DFT results

At the HSE06 level, the complex formed by a substitutional N atom and a substitutional Ge atom in Si (charge 0, spin 1/2, about C3v symmetry, nucleus: Ge with 3 Si at 2.37 Å, part of the defect and with the most spin) (remark: sensitive to the k-mesh) shows a spin-up minus spin-down electron count in the atom's Voronoi cell of 0.508 electrons, an atomic s spin population ρ_s (PAW sphere) of 0.034 electrons, a spin-up minus spin-down p occupation in the atom's PAW sphere of 0.243 electrons and an atomic d spin population ρ_d (PAW sphere) of -0.002 electrons.
At the HSE06 level, Cu on Hf's site in monoclinic HfO2 (P21/c) (charge -2, spin 1/2, about C1 symmetry, nucleus: Hf with 7 O at 2.01 to 2.27 Å, 3.6 Å from the atom with the most spin) shows a spin-up minus spin-down electron count in the atom's Voronoi cell of 0.003 electrons and an atomic d spin population ρ_d (PAW sphere) of 0.002 electrons.